DFT results

Crystal, Space group, System, Theory, Remark, Result
CuTlF₃, Pm3̄m, -, DFT (r2SCAN), -, volumetric mass density 7.891 g/cm^3; ⟨dNN⟩ 2.214 Å; a-axis length 4.089 Å; mean distance between the copper site and the 6 closest atoms 2.045 Å
CS2, Cmce, at 4 GPa, r2SCAN+D4, -, theoretical min. direct gap 2.451 eV
Ni6In2SnSb, Pmm2, -, MGGAC, -, D(E) averaged from about 0.2 eV below to about 0.2 eV above EF 0.577 states/eV per atom
Fe₂Si (diiron silicide), P6̄2m, -, DFT (r2SCAN), -, volume per atom 12 Å3/atom
Ag₈Fe, I4/mmm, -, SevenNet-0 (machine-learned potential), -, Hill-averaged shear modulus GH 15.32 GPa; E_VRH 43.60 GPa; C11 122.4 GPa; C12 77.47 GPa; C13 88.15 GPa; C33 99.30 GPa
In₃AlBr₁₂, C2, "+2.4% (100) biaxial strain, out-of-plane dimension fixed", sX-LDA, -, theoretical energy gap 3.4 eV
ZrRuCoGa, P-42m, -, MACE-MPA-0 (machine-learned potential), -, formation energy -0.5 eV/atom
BiP, C2/m, at 0.5 GPa, PET-OMAD-S (machine-learned potential), -, volume per atom 27 Å3/atom
C10H6N4O4, Fmmm, -, vdW-DF3-opt1, -, theoretical energy gap 1.8 eV
Ga₃PAs₂, I4̄m2, -, hybrid DFT (HSE06), -, volume per atom 22 Å3/atom
In₅CoFe₄, P4/mmm, -, DFT-PBEsol, doubtful, formation energy 0.3 eV/atom
Co₃Pt₂Mn, C2/m, -, DFT (r2SCAN), -, D(E) averaged from about 0.2 eV below to about 0.2 eV above EF 0.696 states/eV per atom; spin polarization near the Fermi level -55.12 %; maximum local spin moment 3.813 Bohr magnetons
MgPb₅Se₃Te₃, P3m1, "-4.5% (112̄0) biaxial strain, out-of-plane dimension fixed", DFT (r2SCAN), -, theoretical energy gap 0.4 eV
IrNbSi, Pnma, -, HSE12s, -, D(E) averaged from about 0.4 eV below to about 0.4 eV above EF 0.215 states/eV per atom
BeNaSb, P4/nmm, -, hybrid DFT (HSE06), -, theoretical min. direct gap 1.016 eV; hole eff. mass (directional harmonic avg.) 0.239 m0
MoRhCoCu, F-43m, -, DFT-PBEsol, not the ground state, maximum local spin moment 0.792 Bohr magnetons